Computed values

Calculations on a P atom (bonded to 3 C) of gaseous trimethylphosphine (PMe3) (isolated molecule) with r²SCAN on r²SCAN+rVV10 geometries yield a Bader effective charge of phosphorus in the ground state of 1.51 e and a QTAIM charge of P in the presence of the core hole, including the hole's charge of 0.44 e.
With transition-state theory on r²SCAN+rVV10, we obtain for the reaction Mo(PhEt)2 → C16H19Mo* + H* (by C-H scission; Mo(PhEt)2 = bis(ethylbenzene)molybdenum) at a full inhibitor layer of trimethoxy(propyl)silane (bound by Si(nPr)(OMe)3 → SiC5H13O2* + CH2O* + ½ H2; 2.0 per nm²), less one molecule per cell, on bare (110) face of tungsten (1.48 nm² cell, gas at 10 Pa) (remark: not checked against measurements; from a constrained structure, not a true saddle; the reference layer relaxed to a lower form; with estimated vibrations) a log10 of the site-normalised net rate (s⁻¹) at 150 °C, parallel reactions not considered of 4.2, a log10 of the site-normalised net rate (s⁻¹) at 250 °C, parallel reactions not considered of 4.1 and a log10 of the site-normalised net rate (s⁻¹) at 350 °C, parallel reactions not considered of 4.1.
Calculations on the reaction O-[C3H9Si]* + MoCp2H2 → O-MoH(C5H5)2* + [C3H9Si]H (MoCp2H2 = bis(cyclopentadienyl)dihydridomolybdenum) at a full inhibitor layer of (dimethylamino)trimethylsilane (bound by SiMe3(NMe2) + H* → SiC3H9* + C2H7N; 2.8 per nm²) on amorphous SiO2 with 4.1 OH per nm² (1.45 nm² cell, gas at 10 Pa) with transition-state theory on rev-vdW-DF2//r²SCAN+rVV10 (remark: not checked against measurements; a spectator ligand has slipped on or left its metal; one patch of a glass that a learned potential made; the slab has a lower form; with estimated vibrations) yield a log10 of the site-normalised net rate (s⁻¹) at 150 °C, parallel reactions not considered of -37.4, a log10 of the site-normalised net rate (s⁻¹) at 250 °C, parallel reactions not considered of -30.3 and a log10 of the site-normalised net rate (s⁻¹) at 350 °C, parallel reactions not considered of -25.5.
Calculations on Bi on Ta's site in B-Ta2O5 (C2/c) with DD-RSH-CAM (remark: spin-orbit coupling matters here, and is left out; the carriers may be the host's own; a charge may not be stable) yield a (2+/1+) thermodynamic transition level above the valence band edge of 0.80 eV and a (2+/1+) thermodynamic transition level below the conduction band edge of 4.85 eV.
With RPBE//rev-vdW-DF2, we obtain for acac adlayer on mixed Co/Si-terminated CoSi₂(110) (1.21 nm² cell, acac: acetylacetonate) (remark: not checked against measurements; the surface itself rearranges) an average formation energy per adsorbate at a coverage of 4.1 nm⁻², relative to gas-phase CH₄, H₂O and H₂ of 6.90 eV.
With harmonic transition-state theory on rev-vdW-DF2, we obtain for the reaction MoCp(CO)2(NO)* → MoCp(CO)2* + NO* on Mo(110) precovered with 11.4 H per nm² (1.75 nm² cell) (remark: this method missed its lab check on clean surfaces' barriers; only an estimate, as no saddle converged; may be too fast, as any rise to the separated fragments isn't counted) a log₁₀ of the reaction probability per gas-surface collision at 300 °C, without blocking by the layer of 0.0.
Calculations on a Ga atom (bonded to 4 O; 3.18 Å from the defect) at interstitial H (charge -1; as a hydroxyl; nearest metals Zn at 2.5 Å, Zn at 2.5 Å, Zn at 2.6 Å, Zn at 2.8 Å and Zn at 3.0 Å) in amorphous In-Ga-Zn oxide (In:Ga:Zn = 1:3:6) with r2SCAN (remark: not checked against measurements; a learned potential made the glass; it may ionize in a larger cell; metals trap two of the electrons, and in HSE06 such forms are almost never as stable as charge +1; without the cell's charged background, about 0.2 eV higher per unit of positive charge; with the core hole its sign may differ) yield an initial-state ΔBE(Ga 1s) vs. the Ga mean in the defect-free film of -0.34 eV and a change in the atom's initial-state Ga 1s binding energy on introducing the defect of -0.04 eV.
Calculations on the gas-phase insertion TS for SiH(CH₃)₃ + SiH₂ → CH₃SiH₂SiH(CH₃)CH₃ (singlet path) with ωB97X-D3(BJ) yield an imag. freq. (abs. value) of 374 cm-1 and a Σq_Hirshfeld (atoms of reactant 1) of 0.08 e.
With scalar-relativistic r²SCAN, we obtain for an isolated neutral Rh–Cd atom pair (lowest electronic state found) an ε_HOMO(R = 1.4 Å) of -4.19 eV, an ε_HOMO(R = 1.5 Å) of -4.20 eV, an ε_HOMO(R = 1.6 Å) of -4.44 eV, an ε_HOMO(R = 1.8 Å) of -3.90 eV, an ε_HOMO(R = 2 Å) of -3.89 eV and an ε_HOMO(R = 2.2 Å) of -3.89 eV.
With transition-state theory on RPBE//r²SCAN+rVV10, we obtain for the etch step (*Si)2(*SiCl)SiCl + MeOH(g) → (*Si)2(*SiCl)Si(OCH3) + HCl(g) (MeOH replacing Cl) on Cl-terminated Si(100)-(2×1) (one Cl per dimer atom) (1.18 nm² cell) (remark: r2SCAN+rVV10 missed its lab check on barriers) a log10 of the reaction rate per free site in s⁻¹ from the gas phase at 1 Torr and 25 °C of -24.5, a log10 of the reaction rate per free site in s⁻¹ from the gas phase at 1 Torr and 250 °C of -13.5 and a log10 of the reaction rate per free site in s⁻¹ from the gas phase at 1 Torr and 600 °C of -7.6.
Calculations on the H₂SO₄-assisted SiF₃-NHSiH₃ + H2O reaction (aqueous Si–N cleavage, silicon nitride cluster model) (3 further explicit waters, etchant at 1 mol/L, its parts already together, associative path) with PBE0-D3(BJ)/SMD//B3LYP-D4 (remark: this method missed its lab check) yield a Gibbs energy ΔG at 25 °C of the third intermediate (an adduct) referenced to infinitely separated reactants of -21.9 kJ/mol, a ΔG of adduct intermediate IM4 with respect to the separate reactants at 25 °C of -5.7 kJ/mol, a Gibbs energy of the fifth transition state relative to the separated reactants (Si-O breaks and H transfer, 25 °C) of 14.3 kJ/mol, a Gibbs free energy of the fifth intermediate (adduct) relative to the separated reactants at 25 °C of -12.5 kJ/mol and a relative free energy of the product complex (PC) at 25 °C, with the sum of the isolated reactants set to zero of -25.7 kJ/mol.
Calculations on the aqueous oxidation of the Si-Si bond of SiH(GeH3)(SiH3)-SiH3 (a cluster model of SiGe) by peracetic acid (3 further explicit waters, etchant at 1 mol/L, one-step oxidation) with PBE0-D3(BJ)/SMD//B3LYP-D4 (remark: this method missed its lab check; the change with temperature is unreliable) yield a lg(k/s⁻¹) per bond from Eyring theory at 80 °C and c(etchant) = 1 mol/L of -3.7.
With RPBE//rev-vdW-DF2, we obtain for the dissociation of adsorbed I2 to 2 adsorbed I atoms on the Si termination of IrSi(011) (cell with b < a < c) (remark: not checked against measurements) a ΔE_rxn (species adsorbed separately) of -1.72 eV.
With r²SCAN+rVV10, we obtain for a free-standing (111) slab of polar orthorhombic (Pca21) ZrO₂ with 4 cation layers (polar axis c, with 4 H2O taken up on each face and 1 × (H⁺ taken off on the positive face and H⁺ added on the negative face) per 46 Å² cell) (remark: not checked against measurements) an average bond length of 3-fold coordinated O at the negative polar surface of 2.13 Å, an average net Bader charge of O with 3 cation neighbors at the P− surface of -1.32 e, an average bond length of 4-fold coordinated O at the negative polar surface of 2.18 Å, an average net Bader charge of O with 4 cation neighbors at the P− surface of -1.34 e, an average bond length of OH coordinated to 1 cation on the negatively polarized surface of 2.18 Å and a mean q_Bader of OH bound to 1 cation (P− surface) of -0.69 e.
Calculations on an isolated neutral Ge–Hg atom pair (lowest electronic state found, positive if the Hg end is positive) with scalar-relativistic r²SCAN yield an electric dipole moment μ(r = 2.4 Å) of 1.69 D.
With scalar-relativistic ωB97M-V, we obtain for an isolated neutral Rh–Hf atom pair (lowest electronic state found, relative to the separate atoms) (remark: not checked against measurements) a pair potential V(r) at r = 0.8 Å of 621.5 eV, a pair potential V(r) at r = 0.9 Å of 363.0 eV and a pair potential V(r) at r = 1 Å of 214.7 eV.
Calculations on a Zn atom (bonded to 3 O; to 4 O without the defect; 2.23 Å from the defect) at interstitial H (charge -1; as a hydroxyl; nearest metals Zn at 2.2 Å, In at 2.4 Å, In at 2.6 Å, In at 2.7 Å and Ga at 3.0 Å) in amorphous In-Ga-Zn oxide (In:Ga:Zn = 3:1:2) with r2SCAN (remark: not checked against measurements; a learned potential made the glass; metals trap two of the electrons, and in HSE06 such forms are almost never as stable as charge +1; without the cell's charged background, about 0.2 eV higher per unit of positive charge; with the core hole its sign may differ) yield an initial-state ΔBE(Zn 1s) vs. the Zn mean in the defect-free film of 0.50 eV and a change in the atom's initial-state Zn 1s binding energy on introducing the defect of 0.42 eV.
With HSE06, we obtain for O vacancy decorated with 2 F atoms near the amorphous HfO₂/amorphous In₃GaZn₂O₈ interface (0.0 Å into the amorphous HfO2 from interface 2) (remark: one site in one model; not checked against measurements) a total binding energy with respect to 2 isolated F atoms (positive = stable), with the charge state held at 0 of 10.11 eV.
With PBE0-D3(BJ)//ωB97X-D3(BJ), we obtain for the unimolecular decomposition of Se(SiH₃)Cl(g) to Se(SiH₃)(g) and Cl(g) (remark: not checked against measurements) an energy required to break the bond at T = 0 K of 2.57 eV.
Calculations on HfO₂ in the tetragonal P42/nmc phase (stress-free) with PBEsol (remark: the same calculation in r2SCAN+rVV10 missed its lab check) yield a ΔE relative to the polar Pca2_1 phase of 75.3 meV per formula unit.
With optB88-vdW//rev-vdW-DF2, we obtain for NH₃* → NH₂* + H* on Al/Ir-terminated IrAl(110) (remark: not checked against measurements) a ΔE_rxn (species adsorbed separately) of -0.24 eV.
Calculations on planar-constrained hexagonal h-GaN with 8.33% of the cations replaced by Gd (stress-free, one quasi-random Ga44Gd4N48 cell) with r2SCAN (remark: not checked against measurements) yield a relative energy with respect to the wurtzite phase of 428.6 meV per formula unit.
With PBE0-D3(BJ)//ωB97X-D3(BJ), we obtain for the gas-phase dissociation SnH(NMe2) → SnH + NMe2 (remark: not checked against measurements) an energy required to break the bond at T = 0 K of 2.60 eV.
With binary-encounter-Bethe (BEB) theory on Hartree-Fock orbitals with an ωB97M-V threshold, we obtain for gaseous Ge(NH2)3 (name: triamidogermanium) (remark: not checked against measurements) an ionization rate constant Kiz for Maxwellian electrons at Te = 2 eV of 5.4e-16 m³/s, an ionization rate constant Kiz for Maxwellian electrons at Te = 3 eV of 3.2e-15 m³/s, an ionization rate constant Kiz for Maxwellian electrons at Te = 5 eV of 1.7e-14 m³/s and an ionization rate constant Kiz for Maxwellian electrons at Te = 10 eV of 8e-14 m³/s.
Calculations on the step in which adsorbed CH₂CCC and adsorbed O react to give adsorbed CHCCC and adsorbed OH on Ru(0001) with harmonic transition-state theory on optB88-vdW//rev-vdW-DF2 (remark: the same calculation in rev-vdW-DF2 missed its lab check on barriers) yield a common logarithm of the rate constant of the forward reaction in s⁻¹ per site, at 200 °C and unit coverages of -4.4, a common logarithm of the rate constant of the forward reaction in s⁻¹ per site, at 300 °C and unit coverages of -1.2, a common logarithm of the rate constant of the forward reaction in s⁻¹ per site, at 400 °C and unit coverages of 1.0 and a log10 of the reverse reaction rate per site in s⁻¹ at unit coverages and 300 °C of 3.7.
Calculations on the formation of CHCHCHC* and an adsorbed hydrogen atom from CH₂CHCHC* on silicon-terminated C49-type TiSi₂(021) (Miller indices for a < c < b) with harmonic transition-state theory on rev-vdW-DF2 (remark: this method missed its lab check on barriers) yield a lg(k_fwd/s⁻¹) at 200 °C of 5.2, a lg(k_fwd/s⁻¹) at 300 °C of 6.6, a lg(k_fwd/s⁻¹) at 400 °C of 7.6 and a log10 of the reverse reaction rate per site in s⁻¹ at unit coverages and 300 °C of 6.1.
Calculations on the reaction Al(CH3)3* → Al(CH3)2* + CH3* on Al-terminated θ-CuAl2(001) precovered with 1.6 hfac per nm² (1.83 nm² cell, hfac: hexafluoroacetylacetonate) with rev-vdW-DF2 (remark: this method missed its lab check on clean surfaces' barriers; the surface itself rearranges; the barrier may be far too high, as the path may not begin at the reactant's lowest pose; the layer rearranges into a higher form than its reference, and a lower one may exist) yield an activation barrier relative to the adsorbed reactant of 0.30 eV.
With r²SCAN-D4//ωB97X-D3(BJ), we obtain for the gas-phase dissociation SbHMe2 → SbMe2 + H (remark: not checked against measurements) an energy required to break the bond at T = 0 K of 2.73 eV.
Calculations on D019 Mg₀.₂₅Cd₀.₇₅ (r2SCAN structure) with PBEsol yield a ρ₀λ product along a (constant mean free path approximation) of 12.0 ×10⁻¹⁶ Ω m², a resistivity–mean free path product for transport along c, constant-λ approximation of 11.2 ×10⁻¹⁶ Ω m² and a ρ×λ figure of merit (constant mean free path, from the isotropic average of the conductivity tensor) of 11.7 ×10⁻¹⁶ Ω m².
Calculations on gaseous RuHCl3⁺ (doublet, rearranged, cation of: trichlorohydridoruthenium) with ωB97X-D3(BJ) (remark: a ground state's spin is unsure) yield a minimum stockholder (Hirshfeld) spin population at an individual Cl atom of 0.00 and a highest chlorine atomic spin population (Hirshfeld) of 0.09.
With PBEsol + Boltzmann transport with a constant mean free path, we obtain for Y6Pt13Al4 (Im-3m) (r2SCAN structure) (remark: the same calculation in r2SCAN missed its lab check) an initial slope dρ_H/dB of the ordinary Hall resistivity at 295 K (negative if electron-like) of 5.07 ×10⁻¹⁰ m³/C.
With r2SCAN, we obtain for the fcc Ir Σ7(321)[1̄11] symmetric tilt GB with Mn solute (substituting for Ir, 1.21 solute atoms per nm²) a nearest-neighbour Mn–Ir spacing (minimum) of 2.71 Å, a Q_Bader of solute Mn of 1.01 e, a change in grain boundary normal expansion with respect to the clean boundary of -0.01 Å and a Mn solute magnetic moment of 3.53 μB.